{"compound": "MgBe2P2", "space_group": "P-3m1", "method": "PET-OMat-S (machine-learned potential)", "lowest zone-center optical phonon frequency (negative if imaginary) [cm-1]": 159.6}
{"compound": "CuI", "space_group": "P3m1", "method": "PBE+D3(BJ)", "calculated minimum vertical band gap [eV]": 1.583, "expt.": "CuI (F-43m): band gap = 2.94 eV (300 K, direct)"}
{"compound": "NaSr3BiO6", "space_group": "R-3c, No. 167", "system": "ε_[1-100] = +1.2%, uniaxial", "method": "PBE", "E_strain [meV/atom]": 0.576, "uniaxial normal stress (compression negative) [GPa]": 1.121}
{"compound": "TaCoW2", "space_group": "F-43m, No. 216", "system": "biaxially strained by +3% in the (001) plane, cell otherwise fixed", "method": "SevenNet-0 (machine-learned potential)", "remark": "not the ground state", "E_strain [meV/atom]": 45.68, "average in-plane stress (σxx + σyy)/2 (tensile > 0) [GPa]": 14.65}